First-principles data

## 2×1-reconstructed Si(001) with rebonded SB steps, otherwise H-terminated, reaction Ge2H6(g) → Ge2H5* + H* (dissociative adsorption) at the two atoms of the upper terrace's last dimer (bare Si and bare Si), 4.73 nm² cell
r2SCAN+rVV10 results
Ge-Si distance at the transition state (a bond that the reaction forms): 3.07 Å
H-Si distance at the transition state (a bond that the reaction forms): 1.60 Å
Ge-H distance at the transition state (a bond that the reaction breaks): 1.79 Å
lower bound on the transition state's imaginary frequency: 126 cm-1

## cubic scandia [No. 206], Be hopping between interstitial positions, path: the lowest for long-range travel, charge +2
DFT-PBEsol results
remark: not checked against measurements
migration barrier: 1.49 eV
migration volume (positive if pressure raises the barrier): -5.4 Å³
slope of the migration barrier with tensile biaxial strain in the (001) plane (minimum over orientations): -2 meV/%
slope of the migration barrier with tensile biaxial strain in the (001) plane (maximum over orientations): 109 meV/%
slope of the migration barrier with tensile strain under uniaxial stress along [110] (minimum over orientations): -7 meV/%
slope of the migration barrier with tensile strain under uniaxial stress along [110] (maximum over orientations): 89 meV/%

## the reaction SiH3OCH(CH3)2* → SiH2OCH(CH3)2* + H* on Si/Ti-terminated C54-TiSi2(131) (axes a < b < c)
optB88-vdW//rev-vdW-DF2 results
remark: not checked against measurements
reaction energy (each species adsorbed separately): -0.49 eV

## hydroxylated α-cristobalite SiO2(101) (single silanols, 4.9 OH/nm²), band of the bend of CH bonded to two C and Hf (mixed with the C-C stretch of CH bonded to two C and Hf; the 2nd highest in wavenumber of 5 such; 2 modes per cell) at the reacting site after the step O-Hf(C5H5)(NMe2)(OH)* + H2O → O-Hf(C5H5)(OH)2* + HNMe2 (earlier: HfCp(NMe2)3 binds at O-H and loses NMe2 as HNMe2, then H2O replaces the grafted group's NMe2 with OH, releasing HNMe2), 1.6 nm² cell
r2SCAN+rVV10 results
remark: the product may have lower forms
share of the named motion in the band: 79 %

## O3/a-HfO2, clean amorphous surface, coverage 0.84 per nm², intact
r2SCAN+rVV10 results
remark: one small patch, and a learned potential made the glass
deformation energy of the surface: 1.47 eV
deformation energy of the adsorbate: 0.68 eV
interaction energy of the deformed adsorbate and surface: -3.66 eV
nonlocal dispersion term of the adsorption energy: -0.21 eV
zero-point energy change on adsorption: 0.06 eV
highest harmonic wavenumber of the adsorbate: 1125 cm-1

## H_i near the interfaces of the HfO2/SiO2/Si(110) stack, 0.1 Å into the Si from interface 1, the upper (110) face of Si against SiO2, bonded to 1 O at charge +1, bonded to 1 Si at charge -1
DFT (r2SCAN) results
remark: one site in one model; a metastable level in HSE06; its rebonding leaves an atom further out short of a bond; the same calculation in HSE06 missed its lab check
transition level above valence band of Si (0/-1): 0.68 eV

## amorphous oxide with a metal composition of In:Ga:Zn = 2:1:2, O atom (bonded to 1 In, 2 Ga and 1 Zn; 3.52 Å from the defect) at interstitial H (charge +1; as a hydroxyl; nearest metals Ga at 2.4 Å, Zn at 2.4 Å, Ga at 2.9 Å, Zn at 3.0 Å and In at 3.3 Å)
DFT (r2SCAN) results
remark: not checked against measurements; a learned potential made the glass; without the cell's charged background, about 0.2 eV higher per unit of positive charge; with the core hole its sign may differ
initial-state O 1s binding-energy shift (relative to its element's mean in the defect-free film): 0.53 eV
initial-state O 1s binding-energy shift (relative to the same atom without the defect): -0.01 eV

## zinc blende indium arsenide, In-site vanadium, neutral, 2 unpaired electrons, 1e20 defects/cm³
PBEsol (partly with r2SCAN force constants) + T-matrix and Boltzmann transport results
remark: the same calculation in r2SCAN missed its lab check; leaves out scattering by the defect's spin or reorientation; the host's gap nearly or wholly closes in this functional
lattice thermal conductivity at 300 K (with only the defect's mass change): 17.8 W/(m K)
lattice thermal conductivity at 300 K (with only the defect's force-constant change): 16.2 W/(m K)

## amorphous oxide with a metal composition of In:Ga:Zn = 1:3:2, O atom (bonded to 1 In, 1 Ga and 2 Zn; 3.36 Å from the defect) at an O vacancy (charge 0; the missing O was bonded to 1 In and 2 Ga; nearest metals Ga at 1.8 Å, In at 1.8 Å, Ga at 2.8 Å, Ga at 3.3 Å and Zn at 3.3 Å)
HSE06 on r2SCAN geometries results
remark: such values missed their lab check; a learned potential made the glass
quadrupole coupling C_Q of ¹⁷O: -2.99 MHz

## reaction SiH2I2* → SiH2I* + I* on Ru/Si-terminated CsCl-type RuSi(110) with 6.2 CO per nm² preadsorbed, 0.97 nm² cell
optB88-vdW//rev-vdW-DF2 results
remark: the same calculation in rev-vdW-DF2 missed its lab check on clean surfaces' barriers; the saddle has no imaginary mode on a rigid slab
reverse activation barrier from the separately adsorbed products: 2.21 eV
energy of the transition state relative to the gas-phase reactant: 0.27 eV

## one Mn adatom on the Mo(110) surface biaxially compressed by 3%
transition-state theory on r2SCAN+rVV10 results
remark: not checked against measurements
rate per path of hopping in the easiest direction (25 °C): 8.5e+07 s⁻¹
rate per path of hopping in the easiest direction (100 °C): 6.6e+08 s⁻¹
rate per path of hopping in the easiest direction (250 °C): 6.7e+09 s⁻¹
rate per path of hopping in the easiest direction (400 °C): 2.4e+10 s⁻¹

## TiN(111) with a complete O monolayer at the would-be N positions and 1/3 ML of H bound to O, C atom (in C12H35HfN4; bonded to 2 H, N and C; one of 4 alike) of reacted Hf(NEtMe)4 (turned into C12H35HfN4 (with H3 from the slab, on O)), coverage 0.62 per nm²
r2SCAN on r2SCAN+rVV10 geometries results
remark: an idealized termination; other products may be lower
Bader charge of C (ground state): 0.29 e
range of the initial-state C 1s shifts over the like atoms (highest less lowest): 0.18 eV

## SiH4* → SiH3* + H* on Si-terminated NbSi2(10-12) with 13.7 Si/nm² preadsorbed, 1.53 nm² cell
rev-vdW-DF2 results
remark: this method missed its lab check on clean surfaces' barriers; the layer has a lower arrangement that the search missed; it binds differently on the clean surface
energy of the transition state less that on the clean surface, both relative to the gas: 1.14 eV

## otherwise bare GaP(110) surface, reaction H2(g) + Cl* → H* + HCl(g) (exchange with a surface group; the molecule's H atom bonds to the surface group's Cl atom, and the rest of the molecule stays on the surface) at a surface Ga atom, a neighbouring P bears H, 1.25 nm² cell
r2SCAN+rVV10 results
remark: the saddle covers only part of the step; charges from the smooth valence density
Bader charge of the reacting Ga atom at the transition state: 0.94 e
Bader charge of the reacting Cl atom at the transition state: -0.62 e

## 2H-molybdenum disulphide, W–C defect pair (W(Mo)–C(S)), 2H polytype, at the measured lattice, charge -1, Cs symmetry, local vibrational mode: the highest of 3, mainly a stretch of W-C
DFT-PBEsol results
harmonic wavenumber: 617 cm-1

## cleavage of AlH2Br* into AlHBr* + H* on a D0₂₃ ZrAl3(110) slab terminated by Al
rev-vdW-DF2 results
remark: this method puts whole depositions too far uphill
reaction energy (each species adsorbed separately): 0.18 eV

## Ga2O3 with an amorphous structure, O atom (bonded to 3 Ga at 1.80 to 1.96 Å), defect-free, quenched sample 6
HSE06 on r2SCAN geometries results
remark: such values missed their lab check; a learned potential made the glass
quadrupole coupling C_Q of ¹⁷O: 5.00 MHz

## GaN (P63mc) with Sb on 2.78% of the N sites (1.2×10²¹ cm⁻³), periodic array of neutral dopants, at the undoped r2SCAN lattice, no spin-orbit coupling
TASK on r2SCAN geometries results
remark: not checked against measurements
calculated band gap of the undoped host: 2.987 eV

## CH3C(CH2)N(ads) → CH2C(CH2)N(ads) + H(ads) on Al-terminated NiAl(100)
r2SCAN+rVV10//rev-vdW-DF2 results
remark: the same calculation in rev-vdW-DF2 missed its lab check
activation barrier from the adsorbed reactant: 1.01 eV

## hafnon (hafnium silicate), vacancy–Y defect pair (V(O)–Y(Hf)), in its lowest form at each charge
hybrid DFT (HSE06) results
remark: the pair may not be bound; not checked against measurements
relaxation volume (charge -2, Fermi level at the valence band top): 7.0 Å³
relaxation volume (charge -2, Fermi level at the conduction band bottom): -0.9 Å³

## hexagonal boron nitride, vacancy–Si defect pair (V(N)–Si(B)), at the measured lattice, charge -1, spin 1/2, about C2 symmetry, nucleus: B with 2 N at 1.43 to 1.48 Å and 1 Si at 1.96 Å, 1.96 Å from the atom with the most spin, mean of 2 alike
hybrid DFT (HSE06) results
quadrupole coupling eQVzz/h of ¹¹B: 3.75 MHz
field-gradient asymmetry η: 0.37
net spin on the atom (in its Voronoi cell): 0.158 electrons
net s spin on the atom (in its PAW sphere): 0.007 electrons
net p spin on the atom (in its PAW sphere): 0.061 electrons

## clean Ru(0001), C atom (in C6H14NSi; bonded to 3 H and C; one of 4 alike) of reacted SiH3(NiPr2) (split into C6H14NSi (on Ru) and 3 × H (on Ru)), coverage 0.99 per nm²
RPBE ΔSCF on r2SCAN+rVV10 geometries results
remark: not checked against measurements; other products may be lower; the hole is probably overscreened in this small cell; a charge-transfer final state, so the main line may lie higher
core-level C 1s binding-energy shift (relative to C bonded to 3 H and C in gaseous SiH3(NiPr2), after adding the adsorbate-free surface's work function): -0.73 eV

## SiHCl3 adsorbed on GaN(0001) with OH on 3/4 of the top Ga atoms and H2O on the remaining 1/4, coverage 0.95 per nm², reacted: split into SiOH2Cl2 (with OH from the surface, unbound) and Cl (on Ga), 1 Si-Cl bond opened
RPBE-D3//r2SCAN+rVV10 results
remark: not checked against measurements; the slab has an unscreened polarization field; the surface is metastable, as it has a lower form; other products may be lower
reactive adsorption energy from the gas (negative if exothermic): -1.30 eV

## Zr adatom on free-standing 1L 1H-TaS2 with one top-face S atom exchanged for O, where it lands from above, in a periodic sheet of 48 atoms
rev-vdW-DF2 results
work function (on the atom's side): 5.14 eV